1. zincblende gallium(III) arsenide (space group No. 216), vacancy–N defect pair (V_Ga–N_As), charge -2, spin 1/2, about C1 symmetry, nucleus: As with 3 Ga at 2.43 to 2.47 Å, 3.52 Å from the atom with the most spin: r2SCAN on HSE06 geometries (remark: the isotropic part lacks core polarization; in a test radical the isotropic part was over 25% off the all-electron value) ⁷⁵As isotropic hyperfine coupling constant a_iso 355 MHz, ⁷⁵As dipolar hyperfine coupling A_dip (A∥ = A_iso + 2A_dip) 71.5 MHz